DFT results

crystal & symmetry & system & theory & remark & result \\
\hline
amorphous GaZnO_x (Ga/Zn = 1/5) & - & Ga atom (bonded to 4 O; 3.11 Å from the defect) at an O vacancy (charge +2; the missing O was bonded to 4 Zn; nearest metals Zn at 1.9 Å, Zn at 2.4 Å, Zn at 2.7 Å, Zn at 2.8 Å and Ga at 3.1 Å) & r2SCAN & such values missed their lab check; a learned potential made the glass; includes a lasting rearrangement of the glass & quadrupole interaction constant C_Q of the ⁷¹Ga nucleus -17.4 MHz; asymmetry parameter η of the electric field gradient tensor 0.51 \\
Si(100)-(2×1):NH$_{2}$,H (one pair per dimer, NH$_{2}$ confined to one side of the dimer row) & - & reaction BuSH → SBu* + H* (by S-H scission, opening one of the surface's Si-Si bonds; BuSH = butanethiol), surface cell area 1.18 nm² & rev-vdW-DF2//r2SCAN+rVV10 & r2SCAN+rVV10 missed its lab check on barriers & activation energy from the adsorbed state 1.48 eV; TS energy relative to separated reactants 0.95 eV \\
gas-phase decomposition of the SiF$_{3}$(NH$_{2}$)⁻ anion to NH$_{2}$⁻ and neutral SiF$_{3}$ & - & - & ωB97M-V//ωB97X-D3(BJ) & not checked against measurements; the ion is at best metastable; a dipole-bound anion wouldn't show in this basis & dissociation energy D_0 3.64 eV \\
anatase (titanium(IV) oxide) & - & C interstitial defect, each chemical potential set to the energy per atom of the pure element & r2SCAN with HSE06 band edges & a lower state may be missing; not checked against measurements & defect formation energy at mid-gap -1.67 eV; favoured charge state with the Fermi energy at the middle of the band gap 4 e \\
the gas-phase reaction BiH2(NMe2) → BiH + HNMe2 & - & - & ωB97M-V//PBE0-D3(BJ) & not checked against measurements; spin-orbit coupling is treated only roughly & reaction enthalpy at 298 K -23.1 kJ mol⁻¹; free energy change ΔG for the reaction at 298 K, 1 bar -63 kJ mol⁻¹; free energy change ΔG for the reaction at 500 K, 1 bar -89 kJ mol⁻¹; free energy change ΔG for the reaction at 700 K, 1 bar -114 kJ mol⁻¹ \\
interstitial H in amorphous In-Zn oxide (In:Zn = 1:3) & - & 153-atom sample no. 7 & DD-PBE0 + transition-state theory with r2SCAN prefactors & a learned potential made the glass; the activation energy is too high, to judge by measurements & activation energy for defect diffusion (charge +1, 100–400 °C) 1.32 eV; lg(D$_{0}$ / cm² s⁻¹), charge state +1, Arrhenius fit over 100–400 °C -0.3 \\
the aqueous cleavage of the Si-O bond of Si(CH3)3-OSiH3 (a cluster model of a low-k organosilicate) by H2F3⁻ & - & 3 further explicit waters, etchant at 1 mol/L, direct path with no adduct & ωB97M-V/C-PCM//B3LYP-D4 & this method missed its lab check; the change with temperature is unreliable & log10 of the per-bond transition state theory rate in s⁻¹ at 80 °C in 1 M etchant -2.3 \\
AlN (aluminium nitride) & - & complex of Hf incorporated on the Al sublattice and O incorporated on the N sublattice, ground-state configuration in each charge state & HSE06 & not checked against measurements & hydrostatic strain-induced shift in formation energy for charge state q = +1 at ΔV/V = -1.5%, with E$_{F}$ at the valence band maximum 170 meV; hydrostatic strain-induced shift in formation energy for charge state q = +1 at ΔV/V = +1.5%, with E$_{F}$ at the valence band maximum -166 meV; ΔE$_{form}$ (-2% biaxial strain, (001) plane, q = +1, E$_{F}$ at VBM) 199 meV; ΔE$_{form}$ (+2% biaxial strain, (001) plane, q = +1, E$_{F}$ at VBM) -242 meV; change in defect formation energy at -1% strain under uniaxial stress along [100] for charge state +1, most favorable orientation, Fermi level at the VBM 14 meV; change in defect formation energy at +1% strain under uniaxial stress along [100] for charge state +1, most favorable orientation, Fermi level at the VBM -54 meV \\
HI_ad → H_ad + I_ad on RhSi(011) (MnP-type, Si-terminated, axes b < a < c) & - & - & harmonic transition-state theory on optB88-vdW//rev-vdW-DF2 & the same calculation in rev-vdW-DF2 missed its lab check on barriers; the saddle is mainly another motion than the bond's breaking & log10 of the forward rate coefficient in s⁻¹ at 200 °C 11.1; log10 of the forward rate coefficient in s⁻¹ at 300 °C 11.5; log10 of the forward rate coefficient in s⁻¹ at 400 °C 11.7; log10 of the reverse reaction rate per site in s⁻¹ at unit coverages and 300 °C 1.2; log10 of the reactive sticking coefficient at 300 °C -0.1 \\
Al3Sc & Pm-3m & (211) surface, outer planes as cut: AlSc/Al2/AlSc/Al2 at depths of 0.0/0.8/1.7/2.5 Å & optB88-vdW//rev-vdW-DF2 & not checked against measurements & surface energy per unit area (at mid-range chemical potentials) 1.5 J/m² \\
pair of neutral F and Xe atoms in vacuum & - & lowest electronic state obtained, classical binary collision, repulsive part of the potential only, energy in the centre-of-mass frame & scalar-relativistic LDA & not checked against measurements & transport cross-section σ$_{tr}$ at E = 100 eV 3.27 Å²; transport cross-section σ$_{tr}$ at E = 300 eV 2.01 Å²; transport cross-section σ$_{tr}$ at E = 1000 eV 0.986 Å²; transport cross-section σ$_{tr}$ at E = 3000 eV 0.458 Å² \\
layer of C(ads) on Si-terminated C49-TiSi$_{2}$(021) (axis convention a < c < b) & - & supercell area of 1.36 nm² & RPBE//rev-vdW-DF2 & not checked against measurements; the surface itself rearranges & mean reaction energy per adsorbate for forming the adlayer from CH$_{4}$(g) and H$_{2}$(g), at 9.6 nm⁻² 2.28 eV; mean reaction energy per adsorbate for forming the adlayer from CH$_{4}$(g) and H$_{2}$(g), at 11.1 nm⁻² 2.36 eV \\